According to WC, MnFe2Ni9 (space group P4/mmm) (+0.5% biaxial strain in the (001) plane) has a D(E) averaged from about 0.4 eV below to about 0.4 eV above E<sub>F</sub> of 0.788 states/eV per atom, a spin polarization near E<sub>F</sub> of -35.73 % and a largest atomic spin magnetic moment of 3.296 Bohr magnetons.